Simulation summary

orthorhombic Cs2PdBi2 intermetallic (Cmcm, no. 63) was studied in HSE06, where its net magnetic moment equals 0.00 μB/atom.

orthorhombic magnesium cadmium tungsten nitride (Mg2CdWN4) (Pmn21, no. 31) was studied in r2SCAN, where its volume equals 13.6 Å³/atom.